Computed values

Within PET-MAD-S 1.6 (machine-learned potential), Rb2Ag2ZrSe4 [C222] is found to have a lowest zone-center optical phonon frequency (negative if imaginary) of 30.87 1/cm.
Within SevenNet-0 (machine-learned potential), orthorhombic NbMoB2 [No. 38] is found to have a lowest zone-center optical phonon frequency (negative if imaginary) of 151.8 1/cm.
monoclinic BaSrMgGa2Bi4 [No. 8] was studied in SevenNet-l3i5 (machine-learned potential), where its lowest zone-center optical phonon frequency (negative if imaginary) equals 28.10 1/cm.
tetragonal Sc4TiCd5 [No. 123] was studied in DFT (PBEsol), where its lowest zone-center optical phonon frequency (negative if imaginary) equals 57.48 1/cm.